According to DFT-HSE06, tetragonal PbGe3Te8 (P422) (remark: doubtful: the cell and its end members may not have kept one structure) has an energy of mixing from PbTe2 and GeTe2 in the I4/mcm structure of 9.361 meV/atom.